First-principles data

When antiperovskite Ca3OSn [Pm-3m, #221] is calculated with PBEsol, the bulk modulus is 60 GPa.
We ran PET-OMAD-S+D3(BJ) (machine-learned potential) on In3Se2S [Cm] and found that its bulk modulus is 35 GPa.
We ran SevenNet-l3i5 (machine-learned potential) on F3La2N3Y2 [Pm, #6] and found that its bulk modulus is 85 GPa.
When Mg2CdAg3 intermetallic [P-3m1, #164] is calculated with PET-MAD-S 1.6 (machine-learned potential), the bulk modulus is 69 GPa.